Simulation summary

Si_C near the 4H-SiC(11-20)/SiO2 interface, 0.3 Å into the 4H-SiC from interface 2, at a site bonded to 1 O + 3 Si / HSE (remark: one site in one model; one charge is only metastable; includes a wider rearrangement of the stack; its depth differs with its charge; this method missed its lab check; includes rebonding) / E_vert(-1 → 0) − EV in 4H-SiC: 1.51 eV / lattice relaxation energy following the vertical -1 → 0 transition: 2.46 eV / 1D configuration coordinate offset ΔQ, charge states 0/-1: 16.1 amu^½ Å